DFT results

1. YScCSe (P-3m1): DFT (r2SCAN) nearest neighbours (Sc–C) 2.41 Å, nearest neighbours (Y–C) 2.50 Å, nearest neighbours (Sc–Se) 2.78 Å
2. CaIrGe2 (Cmcm): DFT (r2SCAN) states at the Fermi level 0.40 per eV per atom
3. C8H12CoN2O4S (Pmc21): r2SCAN+rVV10 shifted to the HSE06 gap refractive index at long wavelengths 1.63, electronic permittivity 2.66, refractive index at 589 nm 1.65, birefringence at long wavelengths 0.073, birefringence at 589 nm 0.077, Abbe number 61
4. La6As2TeSe3 (C2/m): r2SCAN+rVV10 band centre from the Fermi level (filled shells, As 4p) -2.68 eV, electrons per atom (filled shells, Te 5s) 1.5, band centre from the Fermi level (filled shells, Te 5s) -12.20 eV, electrons per atom (filled shells, Te 5p) 4.3, band centre from the Fermi level (filled shells, Te 5p) -3.94 eV, electrons per atom (filled shells, Se 4p) 4.5
5. ScPd7Te2 (I4/mmm): DFT (r2SCAN) mean Bader basin volume (Sc) 9.9 Å³, mean Bader basin volume (Pd) 18.3 Å³, mean Bader basin volume (Te) 21.7 Å³
6. Rb4IBr2Cl (Imma): r2SCAN+rVV10 mean Bader charge (Rb) 0.84 e, mean Bader charge (I) -0.80 e, mean Bader charge (Br) -0.84 e, mean Bader charge (Cl) -0.87 e
7. ScAg2Bi (P4/mmm): DFT (r2SCAN) interband ε2 (3 eV) 14, interband ε2 (5 eV) 8.1
8. K3CdB5O10 (P2_1/c): DFT (r2SCAN) distance to the next valence band 0.00 eV
9. Ti4IrN2 (Cmcm): DFT (r2SCAN) shear modulus 133 GPa, Young's modulus 335 GPa, Poisson ratio 0.26, density 7.90 g/cm³, hydrostatic bulk modulus 232 GPa, universal anisotropy index 0.14
10. CsLuS2 (R-3m): r2SCAN+rVV10 field gradient Vzz (Cs) -19.6 ×10²¹ V/m², field gradient's asymmetry (Cs) 0.00, quadrupole coupling size (Cs) 1.62 MHz, highest NQR line (Cs) 0.348 MHz, field gradient Vzz (Lu) 4.74 ×10²¹ V/m², field gradient's asymmetry (Lu) 0.00
11. C22H24La2O16 (P-1): r2SCAN+rVV10 electrons per atom (filled shells, La 5d) 1.1, band centre from the valence band top (filled shells, La 5d) -3.68 eV, electrons per atom (filled shells, La 4f) 0.2, band centre from the valence band top (filled shells, La 4f) -2.48 eV, electrons per atom (filled shells, H 1s) 0.6, band centre from the valence band top (filled shells, H 1s) -5.26 eV
12. HfTaNb2C4 (P2/m): DFT (r2SCAN) quadrupole coupling size (Ta) 383 MHz, highest NQR line (Ta) 80.2 MHz
13. TaNb6Mo (Cmmm): DFT (r2SCAN) volume 17.7 Å³ per atom
14. Cs3TiS3 (P2_1/c): r2SCAN+rVV10 mean Bader basin volume (Cs) 38.0 Å³, mean Bader basin volume (Ti) 11.3 Å³, mean Bader basin volume (S) 37.3 Å³
15. KYbSiS4 (P2_1): DFT (r2SCAN) electrons per atom (filled shells, K 3p) 6.0, band centre from the valence band top (filled shells, K 3p) -12.83 eV, electrons per atom (filled shells, Yb 5d) 1.8, electrons per atom (filled shells, Yb 4f) 13.3, band centre from the valence band top (filled shells, Yb 4f) -1.44 eV, electrons per atom (filled shells, Si 3p) 2.2
16. RbCrSnTe3 (P2_1/m): r2SCAN+rVV10 mean Bader charge (Rb) 0.79 e, mean Bader charge (Cr) 1.05 e, mean Bader charge (Sn) 0.48 e, mean Bader charge (Te) -0.77 e